Calculations on Ti₂PtTe₄ (space group C2/m) with r²SCAN+rVV10 yield an energy of formation of -0.77 eV/atom.
Calculations on Y2GeAs3 (space group P-3m1) with r2SCAN yield an energy of formation of -0.97 eV/atom.